DFT results

crystal; symmetry; case; theory; result; lab value
Nb₄Ir₃Pt; P2/m; 2.5 GPa; GGA-PBEsol; density of states N(E) averaged over approximately EF ± 0.2 eV 0.791 states/eV per atom; -
Ag₄SiGeS₆; Cm; 4 GPa; r²SCAN; atomic volume 20.2 A^3/atom; -
Cl; Cmce; -; evGW0@r²SCAN; calculated minimum direct energy gap 7.043 eV; -
wurtzite CdS; P63mc; +1% uniaxial strain along [1-100], other dimensions held; r²SCAN; CBM effective mass 0.15 m₀; unstrained CdS (wurtzite, P63mc): electron mass = 0.208 m_e